Simulation summary

1. GaAlPN (space group P-4m2): r2SCAN elastic Debye temperature 589.1 K
2. MgHgS2 (space group P3m1): PBEsol elastic Debye temperature 210.0 K
3. N1 Ni2 Pt1 Zn1 (space group P4/mmm): r2SCAN elastic Debye temperature 349.3 K
4. BeCd2ZnTe4 (space group I-4): PBEsol elastic Debye temperature 206.4 K
5. Ag1 Li1 O4 Rb2 Th1 (space group Cm): PBEsol elastic Debye temperature 240.2 K
6. Ni1 Sc2 Tl1 (space group P4/mmm): PBEsol elastic Debye temperature 293.8 K
7. Al4 As5 Ga1 (space group R3m): PET-OMAD-S+D3(BJ) (machine-learned potential) elastic Debye temperature 352.2 K
8. Ru3 Si1 Zn2 (space group Cmmm): HSE06 elastic Debye temperature 454.3 K
9. Ba1 Cd1 Pt1 Sn2 (space group Imm2): PBEsol elastic Debye temperature 183.2 K
10. RbMgP3O6 (space group R3): PBEsol elastic Debye temperature 364.4 K
11. Ag2 B1 In1 Se4 (space group I-4): PBEsol elastic Debye temperature 194.5 K
12. Ba1 Ca2 Zn2 (space group Cmmm): HSE06 elastic Debye temperature 194.7 K
13. Cd1 Mg4 Te5 (space group I-4m2): PBEsol elastic Debye temperature 176.5 K
14. Al5 P2 Sb3 (space group Imm2): PET-MAD-S 1.6 (machine-learned potential) elastic Debye temperature 345.4 K
15. WMoRh2 (space group I4/mmm): PBEsol elastic Debye temperature 469.6 K
16. K1 Li2 Rb1 Se2 (space group P4mm): PBEsol+D3(BJ) elastic Debye temperature 242.8 K
17. HfTaTiSi6 (space group P2): PBEsol elastic Debye temperature 574.7 K
18. Th4N4I3Br (space group I4mm): PBEsol elastic Debye temperature 190.4 K
19. Ru3 W1 (space group P4/mmm): rev-vdW-DF2 elastic Debye temperature 457.9 K
20. ZrZn5 (space group Cmmm): HSE06 elastic Debye temperature 350.7 K
21. Al1 Pt2 Sc3 (space group Immm): PBEsol elastic Debye temperature 270.0 K
22. HfTaW2C4 (space group Cmmm): PBEsol elastic Debye temperature 568.0 K
23. Ge1 Ni4 Y1 (space group Cmmm): PBEsol elastic Debye temperature 422.4 K
24. Mo4Pt3Ag (space group Cmm2): PBEsol elastic Debye temperature 393.7 K